Q: What does transition-state theory on r2SCAN+rVV10 (no better than guessing on published processes) give for the initial uptake of tetraisopropoxohafnium with no inhibitor on bare W(110) versus amorphous Si₃N₄ with surface densities of 4.3 nm⁻² NH₂ and 4.3 nm⁻² NH (P_prec = 10 Pa) (remark: this method missed its lab check on sticking probabilities; first steps on ideal surfaces, not a film's selectivity; one patch of a glass that a learned potential made; the slab has a lower form; this approach missed its lab check on selectivity; uptake on W(110) may be too high)?
A: The lg of the substrate-to-substrate uptake rate ratio, W(110) divided by Si₃N₄, T = 150 °C is 0.0, the lg of the substrate-to-substrate uptake rate ratio, W(110) divided by Si₃N₄, T = 250 °C is 0.0 and the lg of the substrate-to-substrate uptake rate ratio, W(110) divided by Si₃N₄, T = 350 °C is 0.5.